{"compound": "the Σ5 (790)/(11 -3 0)[001] asymmetric tilt grain boundary in bcc Ta", "method": "DFT (r2SCAN)", "remark": "not checked against measurements", "work of separation from the relaxed surface energies of the pristine crystal [J/m²]": 3.84, "bulk cleavage energy on the grain boundary planes [J/m²]": 5.42}